Computed values

Within HSE06 on r²SCAN geometries, an In atom (bonded to 5 O; 3.21 Å from the defect) at an O vacancy holding one H (charge +1; as H on metal; the missing O was bonded to 1 In, 1 Ga and 1 Zn; nearest metals Ga at 2.0 Å, Zn at 2.0 Å, In at 2.2 Å, In at 3.2 Å and In at 3.3 Å) in amorphous In-Ga-Zn-O (In:Ga:Zn = 4:2:3) (remark: such values missed their lab check, which had only other elements; a learned potential made the glass; includes a lasting rearrangement of the glass) is found to have a ¹¹⁵In C_Q of -161 MHz. Within ωB97X-D3(BJ), gaseous CF⁻ (triplet, anion of: carbon monofluoride) is found to have a C Hirshfeld charge of -0.74 e, a F Hirshfeld charge of -0.26 e, a Hirshfeld spin on C of 1.79 and a Hirshfeld spin on F of 0.21. Within r²SCAN+rVV10, EtSH adsorbed on fluorinated rutile TiO2(110), with 5.2 terminal F and 5.2 bridging F per nm² (associative (non-dissociative) adsorption at 0.87 nm⁻²) (remark: the surface is metastable, as it has a lower form) is found to have an E_def,surf of 0.78 eV, an adsorbate contribution to the deformation energy of 0.04 eV, an interaction energy between the deformed adsorbate and the deformed surface of -1.27 eV and a nonlocal vdW term of the adsorption energy of -0.31 eV. A Ga atom (bonded to 4 O; 3.47 Å from the defect) at an O vacancy (charge 0; the missing O was bonded to 1 In, 1 Ga and 1 Zn; nearest metals Ga at 1.5 Å, Zn at 1.7 Å, In at 2.3 Å, Zn at 3.0 Å and Zn at 3.2 Å) in low-density amorphous InGaZnO₄ (5.24 g/cm³) was studied in r²SCAN (remark: such values missed their lab check; a learned potential made the glass; the structure isn't a minimum in HSE06), where its quadrupole interaction constant C_Q of the ⁷¹Ga nucleus equals 11.4 MHz and its asymmetry parameter η of the electric field gradient tensor equals 0.65. Within HSE06 on r²SCAN+rVV10 geometries, a freestanding (001)-oriented tetragonal HfO₂ (P42/nmc) thin film with a thickness of 6 cation layers (HF adsorbed on both surfaces at 2 per 25 Å² each, indexed to lattice parameters 3.6, 3.6 and 5.2 Å) (remark: not checked against measurements; it may have no barrier to the lower form; sensitive to the arrangement of H; only metastable; the k-mesh can miss a band edge) is found to have a mean IE of the two faces of 8.25 eV, a χ (mean of both faces) of 2.45 eV and a theoretical band gap (counting any surface states) of 5.80 eV. gaseous Hf(OMe)4(CO) (name: carbonyltetramethoxohafnium) was studied in ωB97X-D3(BJ), where its Hf Hirshfeld charge equals 0.81 e, its minimum q_Hirshfeld among the OMe ligands equals -0.24 e, its highest net Hirshfeld charge of any OCH3 ligand equals -0.22 e and its CO ligand charge (Hirshfeld) equals 0.11 e. The etch step (*Si)(*SiH)SiCl2 → the surface without it + SiCl2(g) (SiCl2 leaving; once the site has reacted with 1 HCl) on (110)-oriented silicon in which every top surface atom carries one H atom (lateral cell size: 1.25 nm²) was studied in transition-state theory on RPBE//r²SCAN+rVV10 (remark: r2SCAN+rVV10 missed its lab check on barriers), where its barrier-crossing rate constant at 25 °C, expressed as log10(k/s⁻¹) equals -1.0, its barrier-crossing rate constant at 250 °C, expressed as log10(k/s⁻¹) equals 5.5 and its barrier-crossing rate constant at 600 °C, expressed as log10(k/s⁻¹) equals 8.9. Within HSE06-D3//r²SCAN+rVV10, atomic Cl adsorbed on GaN(0001), with H on three in four of the top Ga atoms (adsorbate density 0.95 nm^-2) (remark: not checked against measurements; the program warned about an electronic state; a self-trapped state could be lower; the gap nearly closes, so it's sensitive to the cell and method; the slab has an unscreened polarization field; at best metastable, as a reacted form is lower in r2SCAN+rVV10) is found to have an E_ads (negative for stable adsorption) of -1.29 eV and an adsorption energy relative to ½ Cl₂ of 0.03 eV. Within RPBE//rev-vdW-DF2, Cl adsorbed atomically on IrSi(011) with Si termination (axes b < a < c) (remark: the same calculation in rev-vdW-DF2 missed its lab check) is found to have an adsorption energy (negative values indicate binding) of -3.30 eV and a reaction energy of formation from gaseous HCl and gaseous H₂ of -1.09 eV. Within LAK on r²SCAN geometries, an O atom (bonded to 3 In and 1 Ga; 2.61 Å from the defect) at an O vacancy holding two H (charge +2; as one H on metal and a hydroxyl; the missing O was bonded to 3 In and 1 Zn; nearest metals Zn at 1.9 Å, In at 2.1 Å, In at 2.2 Å, In at 2.4 Å and In at 3.6 Å) in amorphous In-Ga-Zn oxide (In:Ga:Zn = 4:1:1) (remark: such values missed their lab check; a learned potential made the glass) is found to have a nuclear quadrupole coupling constant C_Q of ¹⁷O of 2.70 MHz. Within r²SCAN+rVV10, a free-standing (001) slab of monoclinic (P21/c) HfO₂ with 6 cation layers (2×1 cell, bare, doped with 2 La for Hf and 1 O vacancy per 53 Å² cell, dopants in the outermost cation layer) (remark: not checked against measurements; includes a lasting rearrangement of the host) is found to have an effective coordination number averaged over La sites of 4.55, an average La bond length of 2.355 angstrom, a mean Bader charge q_B of lanthanum of 2.15 e, a shortest interatomic distance d(La–La) of 4.61 angstrom, a shortest La–V_O distance of 2.26 angstrom and a mean change in the vectors of bonds distant from the dopant sites of 0.02 angstrom. Within transition-state theory on r²SCAN+rVV10, the reaction [C6H4N3]* + HfCl4 → Cl* + [C6H4N3]HfCl3 at a full inhibitor layer of benzotriazole (bound by benzotriazole + NH2* → C6H4N3* + NH3; 3.4 per nm²) on amorphous Si3N4 with 4.3 NH2 and 4.3 NH per nm² (1.16 nm² cell, gas at 10 Pa) (remark: not checked against measurements; its edge-sharing tetrahedra may be unusually reactive; one patch of a glass that a learned potential made; the slab has a lower form; with estimated vibrations) is found to have an Arrhenius parameter E_a for the rate constant from the adsorbed state at 250 °C of 1.84 eV, a log10 of the frequency factor for reaction of the adsorbed molecule in s⁻¹ at 250 °C of 10.8, a common logarithm of the forward reaction rate coefficient (per second, from the adsorbed state) at 250 °C of -6.9, a log10(k_−1/s⁻¹) for the reverse step at 250 °C of -1.6 and a log10 of the reaction probability per surface collision at 250 °C of -18.1. A Cl atom (bonded to Mo, and to Ti of the surface; Cl-Mo 2.37 Å, Cl-surface Ti 2.55 Å) of intact adsorbed MoOCl4 on (111) surface of TiN with a full oxygen overlayer where the next nitrogen layer would lie and hydrogen on every third oxygen atom (1.08 nm⁻² coverage) was studied in r²SCAN ΔSCF on r²SCAN+rVV10 geometries (remark: not checked against measurements; an idealized termination; a bond of the surface opens), where its Cl 2p3/2 core-electron binding energy shift (ΔCEBE) relative to Cl bound to Mo in an isolated MoOCl₄ molecule once the adsorbate-free substrate's work function is added equals -3.37 eV, its initial-state Cl 2p3/2 chemical shift referenced to Mo-bonded Cl in the free MoOCl₄ molecule, after adding the surface's pre-adsorption work function equals -1.74 eV and its screening term in ΔE_B(Cl 2p3/2) relative to Mo-bound Cl in MoOCl₄(g), with the adsorbate-free work function φ added to the Fermi-referenced E_B equals -1.63 eV. Within r²SCAN, NbAl₃ (No. 139) (TiAl3 prototype, Pearson symbol tI8) is found to have a Bader charge of Nb (on the site beside 12 Al) of -0.60 e and a Bader charge of Al (on the site beside 4 Nb and 8 Al) of 0.32 e. Within HSE, an N vacancy near the interface of pseudomorphic Al0.25Ga0.75N on GaN(0001) (1.6 Å into the GaN from interface 1, the Ga face, (0001), of GaN against Al0.25Ga0.75N, at a site bonded to 4 Ga) (remark: one site in one model; a metastable level; this method missed its lab check) is found to have an E(+2/+1) − E_V, with E_V of Al₀.₂₅Ga₀.₇₅N of 0.64 eV and a thermodynamic transition level (+2/+1), energy below the conduction band edge of Al₀.₂₅Ga₀.₇₅N of 3.08 eV. H₃O⁺-mediated Si–N bond hydrolysis in Si(NH₂)₃–NHSi(CH₃)₃ (SiCN cluster model) in aqueous solution (3 extra explicit H2O, [etchant] = 1 M, associative pathway) was studied in ωB97M-V/SMD//B3LYP-D4 (remark: this method missed its lab check; the vibrations don't confirm a saddle), where its relative free energy of TS6 (Si-N scission, 25 °C, isolated reactants = 0) equals -37.1 kJ mol⁻¹. Within rev-vdW-DF2, NiCp2 adsorbed on bare Rh(111) (associative (non-dissociative) adsorption at 1.01 nm⁻²) (remark: partly dissociated, with a bond stretched by over 18%; the clean slab may have lower forms) is found to have a closest bonding distance of adsorbate Ni to surface Rh of 2.41 angstrom. Rh₂Si (No. 62) (Rh-rich by 0.2 at.%) was studied in PBEsol + transition-state theory with r²SCAN vibrations (remark: the same calculation in r2SCAN missed its lab check on diffusion in compounds; a lower path may exist), where its activation energy for net-transport (not tracer) diffusion of Rh along the b axis at 300 °C equals 3.07 eV, its log10 of the mass-transport (non-tracer) diffusion coefficient of Rh along the b axis in cm²/s at 100 °C equals -42.1, its log10 of the mass-transport (non-tracer) diffusion coefficient of Rh along the b axis in cm²/s at 300 °C equals -27.6 and its log10 of the mass-transport (non-tracer) diffusion coefficient of Rh along the b axis in cm²/s at 400 °C equals -23.6. Within ωB97M-V/C-PCM//B3LYP-D4 with no outer waters, the ligand substitution [Zn(NH₃)₃(H₂O)₃]²⁺ + NH₃ ⇄ [Zn(NH₃)₄]²⁺ + 3 H₂O in aqueous medium (remark: the same calculation in ωB97M-V/SMD missed its lab check) is found to have a base-10 logarithm of the binding constant K at 25 °C of 6.3. Within a collision-limit estimate on r²SCAN-D4//PBE0-D3(BJ) with Lindemann falloff, the gas-phase reaction NCCHO → NCCO + H (remark: not checked against measurements) is found to have an upper bound on the rate constant as log10(k/s⁻¹), 300 °C, 100 Pa N₂ of -18.1. Al(CH₃CH(CH₂)CH₃)F* → Al(CH₃CH(CH₂)CH₃)* + F* on the Al/Ir-terminated IrAl(110) surface was studied in harmonic transition-state theory on r²SCAN+rVV10//rev-vdW-DF2 (remark: the same calculation in rev-vdW-DF2 missed its lab check on barriers), where its log10(k_f/s⁻¹) at 200 °C equals 2.3, its log10(k_f/s⁻¹) at 300 °C equals 4.2, its log10(k_f/s⁻¹) at 400 °C equals 5.5 and its log10(k_rev/s⁻¹) at 300 °C, per site at unit coverages equals 11.6. Within RPBE, Cu(100) with Ru in a quarter of its top layer (remark: the slab's magnetism may be an artefact; the added element's arrangement is assumed) is found to have an E_vac − E_F of 4.58 eV. Within ωB97M-V//ωB97X-D3(BJ), the gas-phase ion-pair formation e⁻ + HfCl2I → HfCl2⁺ + I⁻ + e⁻ (remark: not checked against measurements) is found to have a thermochemical reaction threshold ΔE(0 K) of 8.16 eV. Within HSE06 (relaxed in HSE06) + transition-state theory with r²SCAN prefactors, an O vacancy holding two H in amorphous In-Zn oxide (In:Zn = 1:2) (mean across sites) (remark: a learned potential made the glass; not checked against measurements) is found to have a log₁₀ Γ (Γ in s⁻¹), minimum-barrier H hop between metal sites, charge 0, T = 100 °C of 5.8, a log₁₀ Γ (Γ in s⁻¹), minimum-barrier H hop between metal sites, charge 0, T = 250 °C of 8.0 and a log₁₀ Γ (Γ in s⁻¹), minimum-barrier H hop between metal sites, charge 0, T = 400 °C of 9.2. Within LAK on r²SCAN geometries, an O atom (bonded to 2 In and 1 Ga; 3.03 Å from the defect) at interstitial H (charge +1; as a hydroxyl; nearest metals Ga at 2.5 Å, In at 2.7 Å, Zn at 2.7 Å, In at 2.9 Å and Ga at 2.9 Å) in amorphous In-Ga-Zn oxide (In:Ga:Zn = 1:2:1) (remark: such values missed their lab check; a learned potential made the glass) is found to have a nuclear quadrupole coupling constant C_Q of ¹⁷O of 3.41 MHz. Mg2Cu (Fddd) ((111) top surface, current along [1-10], single crystal with fully diffuse surfaces, with a the shortest axis and c the longest) was studied in r²SCAN + a Boltzmann size-effect model (remark: not checked against measurements; its bulk resistivity comes from a calculation that missed its lab check), where its resistivity of a 5 nm wide square wire at 295 K equals 29.8 μΩ·cm, its resistivity of a 10 nm wide square wire at 295 K equals 18.5 μΩ·cm and its resistivity of a 20 nm wide square wire at 295 K equals 12.5 μΩ·cm. Within r²SCAN+rVV10, a top Zr atom (originally bonded to 6 F) carrying 1 CO on β-ZrF₄(-111) slab (in-plane supercell area: 1.80 nm2) is found to have a Bader atomic charge of Zr of 2.88 e, a net Bader charge of all ligands of 0.06 e, an outward displacement Δz of the zirconium atom of 0.07 angstrom, a shortest Zr-surface bond distance, d_min of 2.03 angstrom and a residual coordination number of the Zr atom to the surface of 5. the WO₂Cl/W(110) adsorption system was studied in detailed balance with unit sticking on r²SCAN+rVV10//rev-vdW-DF2 (remark: the same calculation in rev-vdW-DF2 missed its lab check on binding energies), where its common logarithm of the desorption rate coefficient k_des in s⁻¹ at 200 °C equals -42.2, its common logarithm of the desorption rate coefficient k_des in s⁻¹ at 300 °C equals -31.6 and its common logarithm of the desorption rate coefficient k_des in s⁻¹ at 400 °C equals -24.2. Within PBE0-D3(BJ), the gas-phase reaction Ru(allyl)2(CO)2 + NH3 → Ru(allyl)(NH2)(CO)2 + propene is found to have a magnitude of the imaginary vibrational frequency at the first-order saddle point of 1020 cm-1, a N-H distance of the breaking bond at the TS of 1.435 angstrom, a Ru-C distance of the breaking bond at the TS of 3.466 angstrom, a d_TS(C-H), forming bond of 1.283 angstrom and a d_TS(Ru-N), forming bond of 2.109 angstrom. Within GGA-PBEsol, Ca and Hf co-doped wurtzite Al₀.₆₇Sc₀.₃₃N (2.08% and 2.08% of cation sites, respectively) (stress-free, Al₃₀Sc₁₆HfCaN₄₈ SQS supercell, one configuration, monodomain) (remark: not checked against measurements) is found to have a piezoelectric coefficient e33 of 2.77 C/m2, a piezoelectric coefficient e31 of -0.75 C/m2, a piezoelectric coefficient e15 of -0.25 C/m2 and a substrate-clamped piezoelectric coefficient (e31,f) of -2.84 C/m2. Within PBE0-D3(BJ)/SMD//B3LYP-D4, the aqueous oxidation of the Si-Ge bond of Si(SiH3)2(OH)-GeH3 (a cluster model of SiGe) by peracetic acid (3 further explicit waters, etchant at 1 mol/L, multistep oxidation) (remark: this method missed its lab check; the change with temperature is unreliable; ωB97M-V's barriers for Ge and SiGe are far above those from measured etch rates) is found to have a lg(k/s⁻¹) per bond from Eyring theory at 80 °C and c(etchant) = 1 mol/L of -0.6. Within transition-state theory on rev-vdW-DF2//r²SCAN+rVV10, the reaction Hf(NMe2)4 → Hf(NMe2)3* + NMe2* (Hf(NMe2)4 = tetrakis(dimethylamido)hafnium) at a full inhibitor layer of benzotriazole (bound by benzotriazole → C6H5N3*; 1.9 per nm²) on clean (0001) surface of ruthenium (1.57 nm² supercell, gas pressure 10 Pa) (remark: not checked against measurements; an unconfirmed saddle; the product can fall back, so it assumes a further step that takes 1 s; with estimated vibrations) is found to have a log10(net TOF / s⁻¹) at 150 °C, without competing reactions of -4.4, a log10(net TOF / s⁻¹) at 250 °C, without competing reactions of -7.4 and a log10(net TOF / s⁻¹) at 350 °C, without competing reactions of -9.4.